First-principles data

Crystal  Method  Nearest-neighbor distance from adsorbate Ru to surface Ru [Å]  Minimum adsorbate–surface Cl–Ru distance [Å]  Maximum Ru-C bond length within the adsorbate [Å]  C–C bond length in the adsorbate [Å]  Ru–H bond length in the adsorbate [Å]  C–H bond length in the adsorbate [Å]
Ru(C<sub>2</sub>H<sub>5</sub>)Cl<sub>3</sub>/Ru(0001) adsorption system  rev-vdW-DF2  2.53  2.42  2.43  1.51  2.00  1.15